At the hybrid DFT (HSE06) level, a vacancy of W beside O on Se's site in free-standing monolayer 2H-WSe2 (remark: not checked against measurements) shows a binding energy for neutral pair from neutral constituents (energy released on pairing) of 0.52 eV.
At the transition-state theory on ωB97M-V//r2SCAN+rVV10 level, the reaction [C5H7O2]* + MoO2Cl2 → Cl* + [C5H7O2]MoO2Cl* at a full inhibitor layer of acetylacetone (enol) (bound by Hacac → C5H7O2* + H*; 0.7 per nm²) on amorphous SiO2 with 4.1 OH per nm² (1.45 nm² cell, gas at 10 Pa) (remark: not checked against measurements; one patch of a glass that a learned potential made; the slab has a lower form; with estimated vibrations) shows a log10 of the surface reaction rate constant relative to the adsorbed state, k in s⁻¹, T = 400 °C of 1.2.
At the DFT (LDA) level, the Ruddlesden-Popper form of Ba3Hf2O7 ((001) film at 0% biaxial strain, space group I4/mmm, the ideal Ruddlesden-Popper cell's axes a ≤ b) (remark: not checked against measurements) shows a cell length a of 4.124 angstrom, a unit-cell dimension b of 4.124 angstrom, a lattice constant c of 21.445 angstrom, a cell volume divided by the number of formula units of 182.32 Å³ and an average M–X–M angle between connected octahedra of 178.8 degrees.
At the DFT (r2SCAN) level, a Ga atom (neighbours O at 1.84, 1.85 and 1.86 Å; H at 1.61 Å; nearest metal In at 3.03 Å; 1.61 Å from the defect) at an O vacancy holding two H (charge 0; as two H on metals; the missing O was bonded to 1 In, 1 Ga and 2 Zn; nearest metals Ga at 1.9 Å, Zn at 2.1 Å, Zn at 2.1 Å, In at 2.4 Å and Zn at 3.3 Å) in amorphous In-Ga-Zn oxide (In:Ga:Zn = 2:1:3) (remark: not checked against measurements; a learned potential made the glass; with the core hole its sign may differ) shows an initial-state contribution to the Ga 1s binding energy shift from the average over Ga atoms in the defect-free film of 0.32 eV and a Ga 1s BE shift (initial state only, same atom, defective minus pristine) of 0.23 eV.
At the transition-state theory on optB88-vdW//r2SCAN+rVV10 (no better than guessing on published processes) level, the initial uptake of MoO2Cl2 after the inhibitor ethanol (100 Pa; a layer with a one-molecule gap in each cell wherever it stays) on pristine Mo(110) compared to a-TiO2 with a surface OH density of 4.1 per nm² (precursor at 10 Pa) (remark: r2SCAN+rVV10 missed its lab check on sticking probabilities; first steps on ideal surfaces, not a film's selectivity; one patch of a glass that a learned potential made; the limits are for a further step that takes 1 s or no time; this approach missed its lab check on selectivity; uptake on Mo(110) is rough) shows a lower bound on the orders of magnitude by which uptake is faster on Mo(110) than on TiO2 at 250 °C of 0.0 and a maximum log10 ratio of uptake rates, Mo(110) over TiO2, at 250 °C (upper bound) of 3.9.
At the r2SCAN + T-matrix and Boltzmann transport level, substitutional Be on the Zn site in sphalerite ZnSe (neutral, 1e20 defects/cm³) (remark: this method missed its lab check; a lower structure may have been missed; this charge state may not be the stable one) shows a lattice thermal conductivity κ_L at 200 K of 23.5 W/m-K, a lattice thermal conductivity κ_L at 400 K of 11.4 W/m-K and a lattice thermal conductivity κ_L at 600 K of 7.29 W/m-K.
At the PBE0-D3(BJ)//ωB97X-D3(BJ) level, the gas-phase dissociation SiEt(NMe2)2 → SiEt(NMe2) + NMe2 (remark: not checked against measurements) shows a ΔE_diss(0 K) of 2.29 eV.
According to r2SCAN on r2SCAN+rVV10 geometries, a C atom (in C2H5Ga; bonded to 2 H, C and Ga) of reacted GaEt3 (split into C2H5Ga (on Al and Ru) and 2 × C2H5 (on Ru)) on bare RuAl(110) surface (coverage 1.00 per nm²) (remark: other products may be lower) has a ground-state Bader charge of C of -0.33 e, a Bader charge on core-ionised C, counting the hole's positive charge of -1.14 e and a ΔN_Bader of the adsorbate (core-hole state minus ground state, overestimates charge transfer) of 0.87.
At the HSE06 on r2SCAN+rVV10 geometries level, substitutional C on the N site at the 180° domain wall lying in the (10-10) plane of wurtzite AlN (the zigzag inversion boundary IDB*, charge -1, one defect per 93 Å² of wall, wall moving held flat) (remark: not checked against measurements; uncorrected for its images' field, which can attract the wall) shows an E_a for the wall step through the defect, easier direction of 2.887 eV, an activation energy of the single wall step that crosses the defect, taken in the harder direction of 2.988 eV, a ΔE_barrier for the DW to pass the defect, overall, easier direction of 3.131 eV and an overall migration barrier of the domain wall past the defect in the harder direction of 3.152 eV.
At the r2SCAN+rVV10//rev-vdW-DF2 level, Al(CH3)F2 adsorbed on Mo(110) (remark: the same calculation in rev-vdW-DF2 missed its lab check; some starts fell apart, so it may be short-lived) shows an adsorption energy, with more negative values meaning stronger binding of -2.15 eV and an energy of formation from Al(s), CH4(g), HF(g) and H2(g) of -4.17 eV.
At the r2SCAN+rVV10 level, the rutile phase of TiO2 ((110) film clamped to the lattice of IrO2, space group Cmm2) (remark: not checked against measurements) shows a proportion of the valence band edge derived from oxygen states of 1, a normalized projection of the CBM onto Ti atoms of 0.95 and a normalized projection of the CBM onto O atoms of 0.05.
According to B3LYP-D4/C-PCM, the intermediate in the aqueous cleavage of the Si-O bond of Si(OSiH3)3-OH (a cluster model of SiO2) by acetic acid (3 further explicit waters, etchant at 1 mol/L, associative path; at this point: adduct) has a Si-O bond distance (bond to the leaving group) of 1.892 angstrom.
According to harmonic transition-state theory on r2SCAN+rVV10//rev-vdW-DF2, the reaction CF* → C* + F* on Rh(111) (remark: the same calculation in rev-vdW-DF2 missed its lab check on barriers; the slab's lower magnetic state isn't used) has a base-10 logarithm of the forward reaction rate constant in s⁻¹ at 200 °C of -2.4, a base-10 logarithm of the forward reaction rate constant in s⁻¹ at 300 °C of 0.3, a base-10 logarithm of the forward reaction rate constant in s⁻¹ at 400 °C of 2.2 and a log10 of the site-normalized backward rate constant in s⁻¹ at unit coverages, 300 °C of 1.5.
At the r2SCAN+rVV10 level, wurtzite GaN with Ca on 8.33% of the cation sites and Ti on 8.33% of the cation sites (stress-free, one quasi-random Ga40Ca4Ti4N48 cell, uniform polarization reversal through the layered hexagonal structure) (remark: this method missed its lab check; real films switch at far lower fields) shows an intrinsic coercive field for forward switching, from the steepest slope of the energy path of 33.3 MV/cm and an intrinsic coercive field from max. dE/dP along the path, backward switching of 32.2 MV/cm.
According to PBE0-D3(BJ), the gas-phase reaction HfCp(NEtMe)3 → HfCp(NEtMe)2 + NEtMe has a Hf-N internuclear distance to the outgoing ligand in the undissociated reactant of 2.058 angstrom, a total Mayer-Wiberg bond order to the leaving ligand of 0.92, a relaxed force constant of the bond that breaks of 281 N/m, a Bader fragment charge of the leaving ligand before dissociation of -0.62 e and an electronic dissociation energy to unrelaxed fragments of 399 kJ/mol.
According to HSE06 on r2SCAN geometries, a Ga atom (neighbours O at 1.82, 1.83, 1.85 and 1.88 Å; nearest metal Ga at 3.11 Å; 4.9 Å from the defect) at an O vacancy (charge +1; the missing O was bonded to 1 In, 1 Ga and 2 Zn; nearest metals Zn at 2.2 Å, Ga at 2.3 Å, In at 2.5 Å, Zn at 2.7 Å and Zn at 2.9 Å) in amorphous In-Ga-Zn oxide (In:Ga:Zn = 1:1:2) (remark: a learned potential made the glass; this form is never the stable one in HSE06) has an integrated s spin density within the atom's PAW sphere of 0.002 electrons, a p-orbital spin population in the atom's PAW sphere of 0.002 electrons and a spin-up minus spin-down d occupation in the atom's PAW sphere of 0.001 electrons.
According to r2SCAN on HSE06 geometries, N on O's site next to Si on Hf's site in monoclinic HfO2 [P21/c] (charge 0, spin 1/2, on the O site with 4 Hf at a mean 2.20 Å, about C1 symmetry, nucleus: N with 1 Si at 1.77 Å and 3 Hf at 2.38 to 2.78 Å, part of the defect and with the most spin) (remark: this charge is never the stable one; in a test radical the isotropic part was over 25% off the all-electron value) has a ¹⁴N isotropic hyperfine coupling constant of 48.5 MHz and a dipolar hyperfine coupling T of ¹⁴N (A∥ = A_iso + 2T) of 35.3 MHz.
At the DFT (r2SCAN) level, F_i in a-In-Ga-O (In:Ga = 1:5) (Fermi level at the conduction band minimum, against ½F2) (remark: a learned potential made the glass; not checked against measurements) shows a standard deviation of the defect formation energy across sites (q = -1) of 0.26 eV.
At the r2SCAN+rVV10 level, substitutional Sn at the B site with an adjacent H adatom in a freestanding h-BN monolayer (remark: depends on the cell's size; a lower bound, as the guest's own compounds aren't counted; not checked against measurements) shows a formation energy when neutral (B-rich, with Sn from α-Sn and H from H2 gas) of 4.19 eV and a formation energy when neutral (N-rich, with Sn from α-Sn and H from H2 gas) of 1.50 eV.
At the r2SCAN+rVV10 level, the band of the Si-H stretch of SiH bonded to Cl and two Si (one mode per cell) at the reacting site before the step Cl* + H* → HCl(g) (with one atom from each of two neighbouring top atoms that aren't dimerised (SiH-Cl and GeH-H); each site atom also has an outer H) on otherwise H-covered Si(001)-2×1 (2.4 nm² cell) (remark: not checked against measurements; this method's intensities are noisy on Si and Ge, and weak ones by twofold or more) shows an out-of-plane IR intensity per cell of 0.0 km/mol.
At the r2SCAN on r2SCAN+rVV10 geometries level, an isolated slab with 5 metal-atom layers built from bulk ferroelectric Pca21 Hf0.5Zr0.5O2 in the (111) orientation (polar axis c, Hf and Zr in alternate planes, with 1 HF taken up on each face per 45 Å² cell) (remark: not checked against measurements; includes the effect of the field from its faces' net charge) shows a surface excess energy per unit area relative to the parent crystal and gaseous HF at 0 K, averaged over both sides of 0.650 J/m², an energy above the monoclinic bulk (space group P21/c), with HF referenced to the free molecule at 0 K of 238.9 meV per cation and an average adsorption energy E_ads per HF molecule, referenced to the clean slab (negative if favourable) of -2.162 eV.
According to r2SCAN+rVV10, the 180° polarization domain wall on (31-40) in wurtzite-structure LiI (an IDB* with a kink every 3½ cells, whose step moves those kinks) (remark: not checked against measurements; small changes of the gap are unreliable) has a theoretical energy gap (of a single domain, on the supercell's k-mesh) of 5.04 eV, a theoretical energy gap (with the walls, on the supercell's k-mesh) of 5.01 eV, a valence band maximum referenced to the monodomain VBM of 0.03 eV and a ΔE_c relative to a single domain of 0.00 eV.
At the r2SCAN+rVV10 level, a coherently strained Rh monolayer on Ru(0001) (remark: the added element's arrangement is assumed) shows a vacuum work function of 5.10 eV.
At the DD-PBE0 level, amorphous InGaZnO4 with an O vacancy, quenched at a rate of 3 K/ps (remark: a learned potential made the glass; may be too deep; leaves out levels buried in the valence band; some of its traps are shallow in r2SCAN, and may ionise in a larger cell) shows a standard deviation over sites of the occupied Kohn-Sham defect level, charge 0 of 0.41 eV.